First-principles data

According to DFT (PBEsol), neutral V_In (site 3 of 4) in monoclinic In4Ga3As7 (Cm) (42-atom cell, chemical potentials of the pure elements) has a defect formation energy of 2.84 eV.
According to MACE-MPA-0 (machine-learned potential), neutral Se_i in zincblende beryllium selenide (F-43m) (32-atom simulation cell, Be-rich chemical potentials) has a defect formation energy of 5.54 eV.
At the MACE-MPA-0 (machine-learned potential) level, neutral Si_Zr (8-fold site) in tetragonal HfZr2SiO8 (I-4) (24-atom cell, chemical potentials of the pure elements) shows a defect formation energy of 6.01 eV.
According to DFT (PBE), neutral Se_Te (site 2 of 2) in trigonal In4TeSe2S (P3m1) (48-atom cell, chemical potentials of the pure elements) (remark: doubtful: it includes the strain energy of another functional's geometry) has a defect formation energy of -0.65 eV.
According to SevenNet-0 (machine-learned potential), neutral V_O (site 4 of 4) in rhombohedral AgInPt3O8 (R3m) (26-atom cell, chemical potentials of the pure elements) has a defect formation energy of 1.93 eV.
At the PET-OMat-S (machine-learned potential) level, neutral V_S (next to 3 Cd and 1 Zn) in trigonal ordered Cd0.5Zn0.5S (P3m1) (36-atom cell, chemical potentials of the pure elements) shows a defect formation energy of 1.98 eV.
At the rev-vdW-DF2 level, a neutral Te-on-Se antisite (site 3 of 6) in WMo3Se6Te2 (P3m1) (36-atom cell, from the pure elements) shows a defect formation energy of 0.68 eV.
At the DFT (PBEsol) level, neutral Si_Sn in cubic ordered Si0.5Sn0.5 (F-43m) (32-atom simulation cell, Sn-rich chemical potentials) shows a defect formation energy of -0.30 eV.